Sb_5 cluster adsorbed on Rh(111), lowest-energy flat-lying configuration | PBEsol | minimum intra-cluster Sb-Sb bond length: 3.18 Å | nearest-neighbor distance to a surface Rh atom: 2.53 Å | Σq_Bader over the cluster atoms: 1.98 e | total Hirshfeld spin moment of the cluster: 0.0 Bohr magnetons | adhesion energy from a single-point free-cluster reference at the supported geometry (positive if bound): 18.65 eV
a 4-atom Sb cluster on Al(111), lowest flat-lying form | r²SCAN+rVV10 | minimum intra-cluster Sb-Sb bond length: 3.06 Å | nearest-neighbor distance to a surface Al atom: 2.68 Å | total Hirshfeld spin moment of the cluster: 0.0 Bohr magnetons | adhesion energy from a single-point free-cluster reference at the supported geometry (positive if bound): 8.28 eV